Calculated properties

## Pd19Ga2Te30Br6(001) surface (P-1)
r2SCAN+rVV10 results
work function: 6.06 eV

## BiSbO3 (Pnma)
r2SCAN+D4 results
remark: with spin-orbit coupling
energy above competing phases: 62 meV/atom

## Ni7Rh2O10 (P-1)
r2SCAN+U results
magnetic moment: 0.11 μB/atom

## Nd3As4Se3 (Pm)
r2SCAN+rVV10 results
formation energy: -1.47 eV/atom

## Bi4Ti3O12 (bismuth titanate) (R-3)
r2SCAN meta-GGA results
magnetic moment: 0.00 μB/atom

## Ba2HgTeO6 (C2/m)
r2SCAN meta-GGA results
shear modulus: 29 GPa
Young's modulus: 78 GPa

## NiIrP (P4/nmm)
r2SCAN meta-GGA results
volume: 13.2 Å³/atom

## WTeSe(0001) surface (P-6m2)
r2SCAN+rVV10 results
surface energy: 0.20 J/m2

## AlCrO3 (R3c)
HSE06 hybrid DFT results
magnetic moment: 0.60 μB/atom

## Sr3V2Si3O12 (Ia-3d)
r2SCAN+U results
volume: 11.8 Å³/atom

## Mg3Be8Al6Si2N16 (P-3m1)
r2SCAN meta-GGA results
bulk modulus: 192 GPa

## BaGeSiO5 (Pna2_1), carriers: electrons
HSE06 with spin-orbit coupling where it matters, over all directions results
electron effective mass: 0.48 m_e

## CoNi3Pt2 (P2/m)
r2SCAN meta-GGA results
bulk modulus: 206 GPa

## GdNbO4 (gadolinium niobate) (I4_1/amd)
r2SCAN meta-GGA results
magnetic moment: 0.00 μB/atom

## Ba2Y2Sc6In4O3 (I4/mmm)
r2SCAN meta-GGA results
shear modulus: 35 GPa
Young's modulus: 86 GPa

## La16Ga8AsN23 (P2)
r2SCAN+rVV10 results
volume: 16.0 Å³/atom

## V3WRe5Al(107) surface (I4/mmm)
r2SCAN meta-GGA results
surface energy: 3.63 J/m2

## Pb3Bi2S6 (R-3m)
HSE06 hybrid DFT results
theoretical least direct gap: 1.13 eV

## PbZr2GeO8 (I-42m)
HSE06 hybrid DFT results
theoretical band gap: 2.63 eV

## BiIrSe (P2_13), elements: metals
r2SCAN meta-GGA results
energy of the cheapest swap of two unlike atoms: 4.22 eV

## TiSn3O8(010) surface (Cmmm)
r2SCAN meta-GGA results
ionization potential: 7.81 eV

## Cd2GeSiAsP3 (P1)
r2SCAN meta-GGA results
density: 4.55 g/cm³
energy above competing phases: 11 meV/atom
cohesive energy: 3.18 eV/atom

## TiAl3-type VPt3
r2SCAN meta-GGA results
bulk modulus: 256 GPa

## LiHg22Cd8CmS32 (P-42m)
r2SCAN+rVV10 results
density: 6.72 g/cm³
energy above competing phases: 52 meV/atom
cohesive energy: 2.49 eV/atom